Computed values

* Ag2BiO3 in Pc, Hg substituting for Ag (site 1 of 4), 1 in 8: PBEsol substitution energy E<sub>sub</sub> -0.21 eV
* orthorhombic Br<sub>3</sub>Cs<sub>2</sub>I<sub>3</sub>Nb<sub>2</sub> in Amm2, orthorhombic, Se incorporated on the I sublattice (5-fold site), 1 out of 9: PBE (remark: doubtful: it includes the strain energy of another functional's geometry) substitution energy E<sub>sub</sub> 0.43 eV
* trigonal AlGaInN<sub>3</sub> in P3m1, trigonal, Cd incorporated on the In sublattice (site 1 of 2), 1 out of 6: SevenNet-0 (machine-learned potential) substitution energy E<sub>sub</sub> 1.61 eV
* rhombohedral AlGaP<sub>2</sub> in R3m, rhombohedral, Ge incorporated on the Al sublattice, 1 out of 7: MACE-MPA-0 (machine-learned potential) substitution energy E<sub>sub</sub> 1.68 eV
* hexagonal titanium dioxide in P6<sub>2</sub>22, hexagonal, Yb incorporated on the Ti sublattice, 1 out of 9: PET-OMat-S (machine-learned potential) substitution energy E<sub>sub</sub> 1.10 eV
* cubic CdSe<sub>4</sub>Zn<sub>3</sub> in P-43m, cubic, Sb incorporated on the Cd sublattice, 1 out of 4: r2SCAN+SOC (remark: doubtful: it includes the strain energy of another functional's geometry) substitution energy E<sub>sub</sub> 3.66 eV
* tetragonal cadmium sulfide in I-4m2, tetragonal, As incorporated on the S sublattice, -0.5% biaxial strain in the (001) plane, 1/16 doping: PBE+D3 (remark: doubtful: it includes the strain energy of another functional's geometry) substitution energy E<sub>sub</sub> 2.46 eV
* orthorhombic Si<sub>7</sub>Sn in Amm2, orthorhombic, Al incorporated on the Sn sublattice, 1 out of 4: LDA substitution energy E<sub>sub</sub> 0.27 eV
* B1 lithium hydride, Co incorporated on the Li sublattice, 1 out of 27: PW91 (remark: doubtful: it includes the strain energy of another functional's geometry) substitution energy E<sub>sub</sub> 1.37 eV
* monoclinic Ge<sub>3</sub>N<sub>8</sub>Si<sub>3</sub> in Pm, monoclinic, Ga incorporated on the Ge sublattice (site 2 of 3), 1 out of 6: PET-OMat-S (machine-learned potential) substitution energy E<sub>sub</sub> 0.76 eV
* orthorhombic titanium monosilicide in Cmmm, orthorhombic, W incorporated on the Ti sublattice, 1 out of 16: revPBE (remark: doubtful: it includes the strain energy of another functional's geometry) substitution energy E<sub>sub</sub> 1.28 eV
* orthorhombic cesium calcium chloride in Cmmm, orthorhombic, Cd incorporated on the Ca sublattice, ε<sub>biaxial</sub> = -1.5%, strain plane (110) in the ordered-cell basis, doping level 1/6: r2SCAN (remark: doubtful: it includes the strain energy of another functional's geometry) substitution energy E<sub>sub</sub> 4.16 eV